Simulation summary

compound, space group, theory, result
RaGdCuTe3, Cmcm, r²SCAN+rVV10, Vzz(Ra) 2.52 ×10²¹ V/m²; electric field gradient asymmetry η at the radium nucleus 0.09; Vzz(Gd) -2.19 ×10²¹ V/m²; electric field gradient asymmetry η at the gadolinium nucleus 0.48; unsigned quadrupole coupling constant (QCC) of Gd 67.1 MHz; Gd NQR frequency ν_NQR (highest line) 34.8 MHz
K2PbHgF8, P2/m, DFT-r2SCAN, Vzz(K) 1.49 ×10²¹ V/m²; electric field gradient asymmetry η at the potassium nucleus 0.95; unsigned quadrupole coupling constant (QCC) of K 2.17 MHz; K NQR frequency ν_NQR (highest line) 1.24 MHz; Vzz(Pb) 27.6 ×10²¹ V/m²; electric field gradient asymmetry η at the lead nucleus 0.30
SrRh2Zn, R-3m, DFT-r2SCAN, Vzz(Zn) 9.68 ×10²¹ V/m²; electric field gradient asymmetry η at the zinc nucleus 0.00; unsigned quadrupole coupling constant (QCC) of Zn 28.6 MHz; Zn NQR frequency ν_NQR (highest line) 8.57 MHz
K4NiF6, R-3c, r²SCAN+U, Vzz(Ni) 0.061 ×10²¹ V/m²; electric field gradient asymmetry η at the nickel nucleus 0.00; unsigned quadrupole coupling constant (QCC) of Ni 0.237 MHz; Ni NQR frequency ν_NQR (highest line) 0.119 MHz; Vzz(F) 5.78 ×10²¹ V/m²; electric field gradient asymmetry η at the fluorine nucleus 0.13
NiPNO5, Pmn21, r²SCAN+U+rVV10, Vzz(Ni) -9.99 ×10²¹ V/m²; electric field gradient asymmetry η at the nickel nucleus 0.26; unsigned quadrupole coupling constant (QCC) of Ni 39.1 MHz; Ni NQR frequency ν_NQR (highest line) 19.8 MHz; Vzz(P) 3.90 ×10²¹ V/m²; electric field gradient asymmetry η at the phosphorus nucleus 0.12
LiGdP2S6, P-1, DFT-r2SCAN, Vzz(Li) -0.12 ×10²¹ V/m²; electric field gradient asymmetry η at the lithium nucleus 0.86; unsigned quadrupole coupling constant (QCC) of Li 0.116 MHz; Li NQR frequency ν_NQR (highest line) 0.065 MHz; Vzz(Gd) -8.22 ×10²¹ V/m²; electric field gradient asymmetry η at the gadolinium nucleus 0.62
CoZnGa4, Ibam, DFT-r2SCAN, Vzz(Co) -2.27 ×10²¹ V/m²; electric field gradient asymmetry η at the cobalt nucleus 0.17; unsigned quadrupole coupling constant (QCC) of Co 23.0 MHz; Co NQR frequency ν_NQR (highest line) 4.92 MHz; Vzz(Zn) 8.84 ×10²¹ V/m²; electric field gradient asymmetry η at the zinc nucleus 0.19
YSc5Al4, P4/mmm, DFT-r2SCAN, Vzz(Y) -3.12 ×10²¹ V/m²; electric field gradient asymmetry η at the yttrium nucleus 0.00
Y6Ru5Zn, Immm, DFT-r2SCAN, Vzz(Zn) 1.31 ×10²¹ V/m²; electric field gradient asymmetry η at the zinc nucleus 0.14; unsigned quadrupole coupling constant (QCC) of Zn 3.86 MHz; Zn NQR frequency ν_NQR (highest line) 1.15 MHz
CsMnPuCl6, P312, r²SCAN+U, Vzz(Cs) -4.62 ×10²¹ V/m²; electric field gradient asymmetry η at the cesium nucleus 0.09; unsigned quadrupole coupling constant (QCC) of Cs 0.383 MHz; Cs NQR frequency ν_NQR (highest line) 0.082 MHz; Vzz(Mn) -0.30 ×10²¹ V/m²; electric field gradient asymmetry η at the manganese nucleus 0.73
LaPdPtIn, R3m, DFT-r2SCAN, Vzz(La) -9.08 ×10²¹ V/m²; electric field gradient asymmetry η at the lanthanum nucleus 0.00; unsigned quadrupole coupling constant (QCC) of La 45.2 MHz; La NQR frequency ν_NQR (highest line) 9.69 MHz; Vzz(Pd) 9.24 ×10²¹ V/m²; electric field gradient asymmetry η at the palladium nucleus 0.00
Ag4ZnGa, Pmm2, DFT-r2SCAN, Vzz(Zn) 3.02 ×10²¹ V/m²; electric field gradient asymmetry η at the zinc nucleus 0.15; unsigned quadrupole coupling constant (QCC) of Zn 8.91 MHz; Zn NQR frequency ν_NQR (highest line) 2.66 MHz; Vzz(Ga) 4.37 ×10²¹ V/m²; electric field gradient asymmetry η at the gallium nucleus 0.23
AgTe2F9, P-1, DFT-r2SCAN, Vzz(Ag) 2.44 ×10²¹ V/m²; electric field gradient asymmetry η at the silver nucleus 0.76
NbFeB, P-62m, DFT-r2SCAN, Vzz(Nb) -1.49 ×10²¹ V/m²; electric field gradient asymmetry η at the niobium nucleus 0.44; unsigned quadrupole coupling constant (QCC) of Nb 11.5 MHz; Nb NQR frequency ν_NQR (highest line) 1.89 MHz; Vzz(Fe) -1.52 ×10²¹ V/m²; electric field gradient asymmetry η at the iron nucleus 0.14
Hf6In2N, P-3m1, DFT-r2SCAN, Vzz(Hf) -21.2 ×10²¹ V/m²; electric field gradient asymmetry η at the hafnium nucleus 0.77; unsigned quadrupole coupling constant (QCC) of Hf 1728 MHz; Hf NQR frequency ν_NQR (highest line) 347 MHz; Vzz(In) -0.38 ×10²¹ V/m²; electric field gradient asymmetry η at the indium nucleus 0.00
Li3Mg5GeBi3, R3m, r²SCAN+rVV10, Vzz(Ge) -4.30 ×10²¹ V/m²; electric field gradient asymmetry η at the germanium nucleus 0.00; unsigned quadrupole coupling constant (QCC) of Ge 20.4 MHz; Ge NQR frequency ν_NQR (highest line) 3.40 MHz
Y3CSb, Cmcm, DFT-r2SCAN, Vzz(C) -0.35 ×10²¹ V/m²; electric field gradient asymmetry η at the carbon nucleus 0.09; Vzz(Sb) -9.14 ×10²¹ V/m²; electric field gradient asymmetry η at the antimony nucleus 0.27; unsigned quadrupole coupling constant (QCC) of Sb 120 MHz; Sb NQR frequency ν_NQR (highest line) 35.5 MHz
FeAm4OS6, P63mc, DFT-r2SCAN, Vzz(Fe) 1.03 ×10²¹ V/m²; electric field gradient asymmetry η at the iron nucleus 0.00; Vzz(O) 0.56 ×10²¹ V/m²; electric field gradient asymmetry η at the oxygen nucleus 0.00; unsigned quadrupole coupling constant (QCC) of O 0.348 MHz; O NQR frequency ν_NQR (highest line) 0.104 MHz
CaNi2As2, P-3m1, DFT-r2SCAN, Vzz(Ca) -0.43 ×10²¹ V/m²; electric field gradient asymmetry η at the calcium nucleus 0.00; unsigned quadrupole coupling constant (QCC) of Ca 0.429 MHz; Ca NQR frequency ν_NQR (highest line) 0.092 MHz; Vzz(Ni) 4.57 ×10²¹ V/m²; electric field gradient asymmetry η at the nickel nucleus 0.00
MgCo6P4, P-6m2, DFT-r2SCAN, Vzz(Mg) -0.34 ×10²¹ V/m²; electric field gradient asymmetry η at the magnesium nucleus 0.00; unsigned quadrupole coupling constant (QCC) of Mg 1.62 MHz; Mg NQR frequency ν_NQR (highest line) 0.485 MHz
NaCdIrCl6, P-31c, r²SCAN+rVV10, Vzz(Cl) 17.3 ×10²¹ V/m²; electric field gradient asymmetry η at the chlorine nucleus 0.76; unsigned quadrupole coupling constant (QCC) of Cl 34.1 MHz; Cl NQR frequency ν_NQR (highest line) 18.6 MHz
RbCaSbBr6, P312, r²SCAN+rVV10, Vzz(Br) 21.8 ×10²¹ V/m²; electric field gradient asymmetry η at the bromine nucleus 0.38; unsigned quadrupole coupling constant (QCC) of Br 163 MHz; Br NQR frequency ν_NQR (highest line) 83.4 MHz
La2PtZn3Al4, P-4m2, DFT-r2SCAN, Vzz(La) 3.81 ×10²¹ V/m²; electric field gradient asymmetry η at the lanthanum nucleus 0.87; unsigned quadrupole coupling constant (QCC) of La 19.0 MHz; La NQR frequency ν_NQR (highest line) 3.73 MHz
V6GaAs, Pm-3, DFT-r2SCAN, Vzz(V) -2.02 ×10²¹ V/m²; electric field gradient asymmetry η at the vanadium nucleus 0.05; unsigned quadrupole coupling constant (QCC) of V 2.54 MHz; V NQR frequency ν_NQR (highest line) 0.544 MHz; Vzz(Ga) 0.00 ×10²¹ V/m²; Vzz(As) 0.00 ×10²¹ V/m²
K3SnF7, Cm, DFT-r2SCAN, Vzz(Sn) 2.56 ×10²¹ V/m²; electric field gradient asymmetry η at the tin nucleus 0.74
BaSnSb, P-6m2, r²SCAN+rVV10, Vzz(Sb) -22.6 ×10²¹ V/m²; electric field gradient asymmetry η at the antimony nucleus 0.00; unsigned quadrupole coupling constant (QCC) of Sb 297 MHz; Sb NQR frequency ν_NQR (highest line) 89.0 MHz
ordered Na0.625Li0.375Cl, R-3m, DFT-r2SCAN, Vzz(Li) 0.015 ×10²¹ V/m²; electric field gradient asymmetry η at the lithium nucleus 0.98; unsigned quadrupole coupling constant (QCC) of Li 0.014 MHz; Li NQR frequency ν_NQR (highest line) 0.008 MHz
C16H15ClN2OS, P-1, r²SCAN+rVV10, Vzz(O) -15.1 ×10²¹ V/m²; electric field gradient asymmetry η at the oxygen nucleus 0.16; unsigned quadrupole coupling constant (QCC) of O 9.35 MHz; O NQR frequency ν_NQR (highest line) 2.79 MHz; Vzz(S) 20.1 ×10²¹ V/m²; electric field gradient asymmetry η at the sulfur nucleus 0.80
Rb2TcI2Cl4, I4/mmm, r²SCAN+rVV10, Vzz(Rb) 1.19 ×10²¹ V/m²; electric field gradient asymmetry η at the rubidium nucleus 0.00; unsigned quadrupole coupling constant (QCC) of Rb 3.86 MHz; Rb NQR frequency ν_NQR (highest line) 1.93 MHz; Vzz(Tc) 4.10 ×10²¹ V/m²; electric field gradient asymmetry η at the technetium nucleus 0.00
Ba3Rh2ZrO9, P63/mmc, DFT-r2SCAN, Vzz(Rh) 6.19 ×10²¹ V/m²; electric field gradient asymmetry η at the rhodium nucleus 0.00; Vzz(Zr) 1.29 ×10²¹ V/m²; electric field gradient asymmetry η at the zirconium nucleus 0.00; unsigned quadrupole coupling constant (QCC) of Zr 5.49 MHz; Zr NQR frequency ν_NQR (highest line) 1.65 MHz
RbAgCoBr5, C2/c, r²SCAN+U+rVV10, Vzz(Co) -2.18 ×10²¹ V/m²; electric field gradient asymmetry η at the cobalt nucleus 0.06; unsigned quadrupole coupling constant (QCC) of Co 22.1 MHz; Co NQR frequency ν_NQR (highest line) 4.74 MHz
Zr2MoGa2, P4/mbm, DFT-r2SCAN, Vzz(Zr) 0.89 ×10²¹ V/m²; electric field gradient asymmetry η at the zirconium nucleus 0.89; unsigned quadrupole coupling constant (QCC) of Zr 3.81 MHz; Zr NQR frequency ν_NQR (highest line) 1.03 MHz; Vzz(Mo) 9.90 ×10²¹ V/m²; electric field gradient asymmetry η at the molybdenum nucleus 0.00